- orthorhombic TiO$_2$ (titania) [#62], (001) facet, 13.5-Å-thick slab: SevenNet-l3i5 (machine-learned potential) (remark: doubtful) surface energy γ 0.75 J m⁻² [lab value: TiO2 (rutile, P42/mnm): mean surface energy 2.2 J/m² (anhydrous surface)]
- trigonal Al$_6$N$_5$P [#156], neutral P-on-N antisite defect ($\mathrm{P_{N}}$) (site 1 of 5), 36-atom host supercell, chemical potentials taken from the elemental phases: PBE+D3(BJ) (remark: doubtful: it includes the strain energy of another functional's geometry) formation energy E$_f$ 2.90 eV
- Ta$_2$C (tantalum hemicarbide), slab model of the (10$\bar{1}$0) surface, around 8 Å in thickness: DFT-LDA N(E) within ~0.2 eV of E$_F$ 0.835 states/eV per atom
- ilmenite-type calcium tin oxide(0001) surface, 5.1-Å-thick slab: DFT (PBEsol) mean nearest-neighbour (NN) spacing 2.099 Å, slab thickness between the outermost nuclei 3.656 Å, minimum distance between any two atoms 2.085 Å
- TiTaSi2 [Immm], Al substituting for Si, under +1% of biaxial strain in the (010) plane (on the ordered crystal's own axes), 1 in 16: DFT (PBE) (remark: doubtful) substitution energy 0.20 eV
- orthorhombic TaW [#65]: DFT (PBEsol) N(E) within ~0.2 eV of E$_F$ 0.762 states/eV per atom, ⟨v$_F$⟩ 6.273 10⁵ m/s
- cubic W (tungsten) [#229], Ag on a lattice site ($\mathrm{Ag_{W}}$), 1 in every 32 substituted: PET-MAD-S 1.6 (machine-learned potential) substitution energy 2.44 eV
- monoclinic CdFeBr$_4$ [#12]: rVV10 cell volume per atom 27.5 Å³ per atom
- monoclinic Pt$_2$S$_2$SeTe(010) surface [#8], 5.6-Å-thick slab: r2SCAN meta-GGA (remark: doubtful) N(E) within ~0.2 eV of E$_F$ 0.406 states/eV per atom
- monoclinic MgSnO$_2$(010) surface [#11], 3.6-Å-thick slab: DFT (PBEsol) ionisation energy 4.77 eV
- rhombohedral Al$_2$NP(11$\bar{2}$0) surface [#160], 6.9-Å-thick slab: HSE06 hybrid DFT EA 3.49 eV
- orthorhombic tantalum nickel selenide, 2D form, number of layers: 2: PBE+D3(BJ) cleaving energy 0.51 J m⁻²
- 3R-MoS2 [R3m]: DFT-LDA theoretical lowest direct bandgap 1.772 eV
- trigonal SrAs$_2$O$_6$ [#162]: DFT (PBEsol) unit-cell parameter a 4.902 Å, c 5.436 Å [lab value: a = 4.85, c = 5.41 Å (PbSb2O6 type)]
- monoclinic Pt$_2$GeSi(001) surface [#14], 11.0-Å-thick slab: DFT (PBEsol) N(E) within ~0.2 eV of E$_F$ 0.351 states/eV per atom
- P2-sodium cobalt oxide: DFT (PBE) unit-cell parameter a 2.923 Å, c 10.48 Å